DFT results

RPBE gives substitutional Cu on the Sc sublattice at the Al3Sc(111)/N-terminated wurtzite AlN(000-1) coincidence interface (1.16 nm² of interface per solute atom, surface cell ratio 4:13, relative rotation 13.9°, residual AlN strain 3.2% / 3.2%) (remark: not checked against measurements; an idealized interface, with no sites tried inside the AlN) a lowest segregation energy, referenced to a substitutional site in bulk Al3Sc (negative values favour segregation) of -1.33 eV.